{"formula": "cubic ScAuZnAl", "sg": "F-43m", "case": "(110) surface plane, 6.8 Å film", "xc": "PBEsol", "density of states N(E) averaged over approximately E_F ± 0.2 eV [states/eV per atom]": 0.614}
{"formula": "tetragonal TiTaIr2", "sg": "P4/mmm", "case": "(110) surface plane, 8.2 Å film", "xc": "HISS", "density of states N(E) averaged over approximately E_F ± 0.2 eV [states/eV per atom]": 0.660}
{"formula": "orthorhombic V2Pt3Pd", "sg": "Cmmm", "xc": "PBEsol", "density of states N(E) averaged over approximately E_F ± 0.2 eV [states/eV per atom]": 1.168, "Hill-averaged shear modulus G_H [GPa]": 128.0, "isotropic Young's modulus in the Voigt–Reuss–Hill (VRH) scheme [GPa]": 330.0, "ν (Hill average)": 0.289, "v_L (polycrystal) [km s⁻¹]": 5.265, "aggregate shear-wave velocity V_S [km s⁻¹]": 2.868}
{"formula": "orthorhombic WPd3", "sg": "Pmmn", "xc": "r2SCAN", "density of states N(E) averaged over approximately E_F ± 0.2 eV [states/eV per atom]": 0.602}
{"formula": "rhombohedral BaAgZn2", "sg": "R3m", "case": "(11-20) surface plane, 6.7 Å film", "xc": "PBEsol", "density of states N(E) averaged over approximately E_F ± 0.2 eV [states/eV per atom]": 0.487}
{"formula": "tetragonal CrRu5Al4", "sg": "P4/mmm", "case": "(110) surface plane, 4.2 Å film", "xc": "r2SCAN", "remark": "doubtful", "density of states N(E) averaged over approximately E_F ± 0.2 eV [states/eV per atom]": 0.809, "spin polarization around the Fermi energy [%]": -2.87, "maximum site-projected spin moment [μ_B]": 2.780}
{"formula": "tetragonal Ba2NbO4", "sg": "I4/mmm", "xc": "HLE17", "density of states N(E) averaged over approximately E_F ± 0.2 eV [states/eV per atom]": 0.489}
{"formula": "tetragonal Mg3HfAu4", "sg": "P4/mmm", "case": "(110) surface plane, 11.4 Å film", "xc": "r2SCAN", "density of states N(E) averaged over approximately E_F ± 0.2 eV [states/eV per atom]": 0.487}
{"formula": "monoclinic Ca3Cu4Si2", "sg": "C2/m", "xc": "optB86b-vdW", "density of states N(E) averaged over approximately E_F ± 0.2 eV [states/eV per atom]": 0.418}
{"formula": "monoclinic Sc3SiTe2", "sg": "C2/m", "case": "(010) surface plane, 6.0 Å film", "xc": "r2SCAN+SOC", "density of states N(E) averaged over approximately E_F ± 0.2 eV [states/eV per atom]": 0.545}
{"formula": "monoclinic Mn2Ag2AlS6", "sg": "C2/m", "case": "(010) surface plane, 15.2 Å film", "xc": "r2SCAN", "density of states N(E) averaged over approximately E_F ± 0.2 eV [states/eV per atom]": 0.220, "spin polarization around the Fermi energy [%]": 58.39, "maximum site-projected spin moment [μ_B]": 3.569}
{"formula": "orthorhombic Au6Ag2Ge", "sg": "Cmmm", "case": "(010) surface plane, 7.0 Å film", "xc": "PBEsol", "density of states N(E) averaged over approximately E_F ± 0.2 eV [states/eV per atom]": 0.380}
{"formula": "TiPdZn2", "sg": "F-43m", "case": "(110) surface, 10.8 Å film", "xc": "r2SCAN", "density of states N(E) averaged over approximately E_F ± 0.2 eV [states/eV per atom]": 0.538}
{"formula": "tetragonal Ti2Ru3Ga", "sg": "P4/mmm", "case": "(101) surface plane, 11.5 Å film", "xc": "HSE12s", "density of states N(E) averaged over approximately E_F ± 0.2 eV [states/eV per atom]": 0.344}
{"formula": "Ca2LaCu", "sg": "P4mm", "case": "(110) surface, 10.2 Å film", "xc": "HSE06", "density of states N(E) averaged over approximately E_F ± 0.2 eV [states/eV per atom]": 0.850}
{"formula": "TaW4Mo5", "sg": "P4/mmm", "case": "(110) surface, 8.9 Å film", "xc": "r2SCAN", "remark": "doubtful", "density of states N(E) averaged over approximately E_F ± 0.2 eV [states/eV per atom]": 0.667}